Computed values

CsFeF3 (C2/c)
functional: PBEsol+DMFT at 600 K, paramagnetic
largest instantaneous local moment along one axis by DMFT: 3.94 μB
paramagnet's largest lasting local moment along one axis by DMFT: 3.93 μB
gap of the paramagnet by DMFT: 5.1 eV

hexagonal cesium nickel fluoride
functional: r2SCAN+U
formation energy: -2.62 eV/atom

SbHPOBr3F6 (Pnma, no. 62)
functional: r2SCAN+rVV10
volume: 18.7 Å³/atom

RuB (F-43m)
functional: DFT (r2SCAN)
magnetic moment: 0.46 μB/atom

sodium thioarsenate (I-43m, no. 217)
functional: derived from AFQMC on cohesion (with the RPA's size correction)
correlation contribution to the cohesive energy: 1.41 eV per atom

ZnNbTi2 (P4/mmm, no. 123), (001) facet
functional: DFT (r2SCAN)
work function: 4.06 eV

MgGa2Se4 (I-4), (102) surface
functional: r2SCAN+rVV10
surface energy: 0.67 J/m2

Er3ZrN4 (Cmmm)
functional: DFT (r2SCAN)
formation energy: -2.07 eV/atom

ThNi2 (P6/mmm)
functional: DFT (r2SCAN)
states at Fermi level: 1.079 per eV per atom

magnesium antimonate (C2/m, no. 12)
functional: DFT (r2SCAN)
density: 5.44 g/cm³
energy above competing phases: 210 meV/atom
cohesive energy: 4.39 eV/atom
experiment: MgSb2O6 (byströmite, P42/mnm): density = 5.99 g/cm³ (calculated from X-ray cell)

CaGaSn (P63/mmc)
functional: DFT (r2SCAN)
volume: 25.6 Å³/atom

Mn3Ni2O8 (C2/m, no. 12)
functional: r2SCAN+U
density: 5.26 g/cm³
energy above competing phases: 29 meV/atom